Computed values

Within r²SCAN, La₂Te₄SO₁₄ (P1̄, no. 2) is found to have an elastic stiffness constant C24 of 3.4 GPa, an elastic stiffness constant C25 of 1.4 GPa, an elastic stiffness constant C26 of -1.5 GPa, an elastic stiffness constant C34 of 9.7 GPa, an elastic stiffness constant C35 of 6.7 GPa and an elastic stiffness constant C36 of 5.1 GPa.

U3O8(OH)2 (P-1) was studied in r²SCAN, where its elastic stiffness constant C44 equals 20.7 GPa, its elastic stiffness constant C55 equals 42.5 GPa, its elastic stiffness constant C66 equals 44.6 GPa, its elastic stiffness constant C14 equals -11.4 GPa, its elastic stiffness constant C15 equals -2.1 GPa and its elastic stiffness constant C16 equals -10.5 GPa.